Simulation summary

| Compound | Space group | Case | Method | Remark | Result |
|---|---|---|---|---|---|
| H-terminated Si₀.₅Ge₀.₅(100)-(2×1) (one H per dimer atom) | - | reaction Si-H* + SiH3Me → Si-SiH2Me* + H2 (SiH3Me = methylsilane), lateral cell area 1.22 nm², under 10 Pa of gas | transition-state theory on HSE06-D3(BJ)//r²SCAN+rVV10 | r2SCAN+rVV10 missed its lab check on sticking probabilities; one random arrangement of the alloy; other bonds change too; with estimated vibrations | common logarithm of the net per-site reaction rate in s⁻¹ at 150 °C, competition from other reactions ignored -20.7; common logarithm of the net per-site reaction rate in s⁻¹ at 250 °C, competition from other reactions ignored -16.5; common logarithm of the net per-site reaction rate in s⁻¹ at 350 °C, competition from other reactions ignored -13.7; common logarithm of the net per-site reaction rate in s⁻¹ at 450 °C, competition from other reactions ignored -11.6 |
| tetragonal P42/nmc HfO₂ | - | εxx = εyy = -3% referred to the polar phase's (011) plane, this phase's own lowest-energy orientation | HSE06 on r²SCAN+rVV10 geometries | not checked against measurements; the tetragonal cell is distorted, and is tetragonal only on average | theoretical band-gap energy 6.3 eV |
| bare TiN(100) surface | - | C atom (in C2F3O2; bonded to 3 F and C) of reacted CF3COOH (split into C2F3O2 (on Ti) and H (on N)), surface coverage 0.86 nm⁻² | PBEsol ΔSCF on r²SCAN+rVV10 geometries | not checked against measurements; other products may be lower; a charge-transfer final state, so the main line may lie higher | C 1s core-level shift (CLS) referenced to C with 3 F and one C as neighbors in the free CF₃COOH molecule, with the surface's pre-adsorption work function added -3.78 eV |
| amorphous SiO₂ surface bearing 4.1 OH groups per nm² | - | reaction O-H* + MoOF4 → O-MoOF3* + HF at a full inhibitor layer of acetic acid (bound by AcOH + OH* → C2H3O2* + H2O; 3.4 per nm²), lateral cell area 1.45 nm², under 10 Pa of gas | transition-state theory on ωB97M-V//r²SCAN+rVV10 | not checked against measurements; one patch of a glass that a learned potential made; the slab has a lower form; with estimated vibrations | common logarithm of the forward reaction rate coefficient (per second, from the adsorbed state) at 400 °C -1.0 |
| NiLaBN | P4/nmm | crystal structure from r2SCAN | r²SCAN + spin-orbit coupling + Boltzmann transport with a constant relaxation time | the same calculation in r2SCAN missed its lab check on Hall coefficients for a constant mean free path | 295 K ordinary Hall coeff. (low field, B along a, − for electrons, + for holes) -2.12 ×10⁻¹⁰ m³/C; ordinary Hall coefficient R0 in the low-field limit (T = 295 K, H ∥ c, negative for electrons) -0.604 ×10⁻¹⁰ m³/C; orientationally averaged weak-field ordinary Hall coefficient at 295 K -1.61 ×10⁻¹⁰ m³/C |
| clean W(100) surface | - | one impact of a neutral 15 eV He atom, normally incident, aimed 1.19 Å from a top-layer W atom and 1.11 Å from one 1.5 Å deep, substrate temperature 0 K, depths relative to the highest substrate atom, negative above it | r²SCAN molecular dynamics | one trajectory, not a mean | depth of the impinging particle after 45.8 fs of simulation time -3.78 Å |
| amorphous Ta₂O₅ bearing 4.7 OH groups per square nanometer | - | surface Ta atom (bonded to 6 O; 2.8 Å below the surface's top heavy atom; one of 3 alike) | r²SCAN on r²SCAN+rVV10 geometries | one small patch, and a learned potential made the glass; the surface is metastable, as it has a lower form | net Bader charge of the tantalum atom in the ground state 2.96 e; Q_Bader of Ta (final state, incl. core-hole charge) 2.86 e; range (max − min) of Ta 4f7/2 shifts over like atoms in the initial-state approximation 0.34 eV |
| pseudomorphic Ag on single-layer WSe₂ | - | - | PBEsol | the same calculation in r2SCAN+rVV10 missed its lab check on wetting | incremental formation energy per atom of layer 1 vs. unstrained bulk metal (negative values indicate wetting) 1.17 eV; energy cost per atom of growing monolayer 2 from strain-free bulk metal 0.21 eV; energy cost per atom of growing monolayer 3 from strain-free bulk metal 0.06 eV; change in surface energy on adding the first monolayer, relative to the bulk metal 2.02 J/m²; cohesive energy per atom of the first monolayer on the substrate, including film–substrate bonding, vs. free atoms (positive = bound) 1.92 eV |
| amorphous mixed oxide of indium, gallium and zinc in the atomic proportions 4:1:1 | - | Zn atom (bonded to 4 O at 1.89 to 2.06 Å), sample 3, generated by quenching, no defect introduced | LAK on r²SCAN geometries | such values missed their lab check; a learned potential made the glass | ⁶⁷Zn quadrupolar coupling constant C_Q -22.5 MHz |
| reaction Ti(N(CH3)2)3Cp(g) + 15/4 [AlH(CH3)2]2(g) → TiAl(s) + 13/2 Al(CH3)3(g) + 3 HCN(g) + 7/2 CH4(g) | - | - | CCSD(T) with measured sublimation enthalpies and rev-vdW-DF2's formation energy of the solid | - | reaction enthalpy at 298 K 3.65 eV |
| clean Cu(111) surface | - | reaction MoF6 → MoF5* + F*, lateral cell area 0.88 nm², under 10 Pa of gas | transition-state theory on rev-vdW-DF2//r²SCAN+rVV10 | this method missed its lab check on sticking probabilities; the product can fall back, so it assumes a further step that takes 1 s | common logarithm of the net per-site reaction rate in s⁻¹ at 150 °C, competition from other reactions ignored -15.0; common logarithm of the net per-site reaction rate in s⁻¹ at 250 °C, competition from other reactions ignored -14.3; common logarithm of the net per-site reaction rate in s⁻¹ at 350 °C, competition from other reactions ignored -13.8; common logarithm of the net per-site reaction rate in s⁻¹ at 450 °C, competition from other reactions ignored -13.4 |
| gas-phase dissociation SiH3(NEt2) → SiH2(NEt2) + H | - | - | PBE0-D3(BJ)//ωB97X-D3(BJ) | not checked against measurements | D_0 3.55 eV |
| gaseous Hf(OMe)⁺ | - | cation of: methoxohafnium | ωB97M-V//ωB97X-D3(BJ) | - | spin degeneracy of the electronic ground state 1 |
| diamond-cubic Ge | Fd-3m | Ca on Ge's site, with the pure elements as reservoirs | rev-vdW-DF2 with HSE06 band edges | an unsure finite-size correction; not converged with the cell's size; not checked against measurements | formation energy (EF = Eg/2) 0.88 eV; energetically most favorable charge state, Fermi level halfway between VBM and CBM -2 e |
| wurtzite gallium mononitride | - | boron-fluorine pair (B_Ga–F_N), charge +2, Cs symmetry, local vibrational mode: the 9th highest of 9, in a phonon gap | r2SCAN | its lab check passed, but had no case like this | isotopic shift Δν in the harmonic approximation (¹⁰B relative to ¹¹B at the B atom of the defect) 3.7 cm⁻¹ |
| hydroxylated hexagonal La₂O₃(0001) at a coverage of 10.0 OH per nm² | - | band of the bend of OH bonded to three La (mixed with the bend of OH bonded to two La; the 5th highest in wavenumber of 6 such; 6 modes per cell), computational cell 1.2 nm² in area | r²SCAN+rVV10 | such values missed their lab check in r2SCAN+rVV10; one of several forms of this termination | ω_harm (intensity-weighted mean) 515 cm⁻¹; harmonic vibrational frequency upon H-to-D isotopic substitution 406 cm⁻¹ |
| Mg-Hf co-doped wurtzite AlN with 16.7% Mg and 16.7% Hf on the cation sites | - | (0001) layer biaxially strained by -2%, one Al₃₂Mg₈Hf₈N₄₈ quasirandom cell, no configurational averaging | r2SCAN | not checked against measurements | unit-cell dimension a 3.175 Å; lattice constant c 5.141 Å |
| disordered RuO₂ adlayer on Ru(0001) with surface OH coverage of 3.8 per nm² (model of native RuOx on Ru) | - | inhibitor layer of acetic acid (bound by AcOH + OH* → C2H3O2* + H2O), 1.57 nm² of surface per supercell | RPBE//r²SCAN+rVV10 | r2SCAN+rVV10 missed its lab check on layers' densities and losses; its electronic state is in doubt; one patch of a glass that a learned potential made; sensitive to the site | differential reaction energy per molecule between coverages of 0 and 0.6 nm⁻² -0.58 eV; differential reaction energy per molecule between coverages of 0.6 and 1.3 nm⁻² -0.13 eV; differential reaction energy per molecule between coverages of 1.3 and 1.9 nm⁻² 0.03 eV; differential reaction energy per molecule between coverages of 1.9 and 2.5 nm⁻² 0.20 eV; differential reaction energy per molecule between coverages of 2.5 and 3.2 nm⁻² 0.69 eV; differential reaction energy per molecule between coverages of 3.2 and 3.8 nm⁻² 0.61 eV |
| amorphous Al₂O₃ surface bearing 7.2 OH groups per nm² | - | GeCl4 adsorbed, lateral cell area 1.11 nm², under 10 Pa of gas | transition-state theory on rev-vdW-DF2//r²SCAN+rVV10 | not checked against measurements; includes a surface proton's move; one patch of a glass that a learned potential made; the slab has a lower form | log10 θeq of the intact molecule at 250 °C, neglecting reactions -7.4 |
| a Si dangling bond (backed by two Si and one O) with B in place of the Si near the interface of Al2O3 on Si(001) | - | 0.6 Å into the Si from interface 2, the lower (001) face of Si against Al2O3 | HSE06 | one site in one model; shallow levels aren't counted | stable defect charge state q from VBM to CBM of Si 0.00 e |
| hydroxylated monoclinic ZrO2(-111), with 4.5 bridging OH per nm², after replacing 3.0 OH per nm² by Br | - | 1.33 nm² cell | r²SCAN+rVV10 | - | q_Br from Bader charge analysis, averaged over added Br with 2 Zr in the first coordination shell -0.67 e; mean Br-Zr bond distance for added Br coordinated to 2 Zr 2.887 Å |
| gaseous Hf(vinyl)4⁻ | - | doublet, anion of: tetravinylhafnium | ωB97X-D3(BJ) | - | distance from central Hf to ligand C 2.239 Å; narrowest C–Hf–C angle 108 °; largest ∠C–Hf–C 110 ° |
| gas-phase dissociation 4-MeOC6H4NH2 → C7H8NO (SMILES COc1ccc([NH])cc1) + H | - | parent molecule: 4-methoxyaniline | PBE0-D3(BJ)//ωB97X-D3(BJ) | not checked against measurements | D_0 3.61 eV |
| Si₂₂C₂₂O₃₃H₆₆ model of organosilicate glass (SiCOH) with a methyl-to-silicon ratio of 1 | - | reaction Si-CH3 + H2 → Si-H + CH4 of one molecule with one Si-CH3 bond, for one 1.85 Å Si–C bond selected for low transition-state energy, attacked Si coordinated by 2 O and 2 C, leaving C by 3 H and 1 Si, at 111°, 111° and 113° to the breaking bond | r²SCAN+rVV10 | the glass is a bond-switching model; other bonds change too | change in zero-point energy from the isolated gas molecule and empty glass to the transition state 0.13 eV |
| decomposition of chemisorbed or physisorbed AlH₂Cl to surface-bound AlH₂ and Cl on Al/Rh-terminated RhAl(110) | - | - | harmonic transition-state theory on RPBE//rev-vdW-DF2 | - | log10 kf(200 °C) in s⁻¹ 2.9; log10 kf(300 °C) in s⁻¹ 4.5; log10 kf(400 °C) in s⁻¹ 5.6; log10(k_rev/s⁻¹) at 300 °C, per site at unit coverages 12.3; log₁₀ of the surface reaction probability per collision from the gas phase at 300 °C 0.0 |
| a shorted capacitor of tetragonal (P4mm) KNbO3 (001) between Co-ended CoAl(001) electrodes | - | 17 cation planes thick, ending in NbO2, CsCl-type CoAl strained to fit the film, abrupt single-domain model | r²SCAN+rVV10 | not checked against measurements | out-of-plane lattice strain in the center of the film relative to bulk under the same in-plane strain -1.1 %; bulk value of the average out-of-plane cation–anion polar shift 0.14 Å |
| reaction AlH2(N(CH3)3)* → AlH(N(CH3)3)* + H* on Al-terminated θ-CuAl2(001) | - | - | r²SCAN+rVV10//rev-vdW-DF2 | the same calculation in rev-vdW-DF2 missed its lab check; the surface itself rearranges | Ea from the adsorbed reactant 0.51 eV |
| Al7BN8 | Cm | interstitial As, an ordered alloy, with the pure elements as reservoirs | HSE06 | a lower state may be missing; not checked against measurements | E_f(q = -1, EF = E_VBM) 9.12 eV; E_f(q = -2, EF = E_VBM) 13.42 eV; E_f(q = -3, EF = E_VBM) 18.25 eV |
| wet-etch step in which aqueous HF cleaves the Si-H bond of SiGe (modeled as the cluster SiH(GeH₃)₂-H) | - | 3 extra explicit H2O, [etchant] = 1 M, associative pathway | ωB97M-V/SMD//B3LYP-D4 | this method missed its lab check; the change with temperature is unreliable | Gibbs free energy of activation ΔG‡ at 80 °C for the greatest climb from the reactants or any previously reached minimum 95.5 kJ/mol; log10(k_Eyring/s⁻¹) per bond at 80 °C with 1 mol/L etchant -1.3 |
| fluorinated wurtzite ZnO(10-10), with 11.9 F per nm² | - | band of the Zn-F stretch of F bonded to two Zn (mixed with the antisymmetric Zn-F stretch of F bonded to two Zn; antisymmetric Zn-F stretch of F bonded to three Zn; one mode per cell), computational cell 1.3 nm² in area | rev-vdW-DF2 | not checked against measurements | surface-normal component of the infrared intensity per cell 0.0 km/mol |
| hydroxylated anatase TiO₂(001) (4.7 nm⁻² terminal OH) with 4.7 nm⁻² adsorbed HCl | - | reaction HCl(g) → HCl(surface, split or whole), periodic surface cell, 1.28 nm² in area | RPBE//r²SCAN+rVV10 | not checked against measurements | average reaction energy from zero to this coverage -0.25 eV; average ΔE of reaction over the coverage range from 3.1 per nm² to the present coverage -0.12 eV |
| Heusler LuCu2In | Fm-3m | - | PBEsol | not checked against measurements | ρ₀λ product (constant mean free path approximation) 13.2 ×10⁻¹⁶ Ω m² |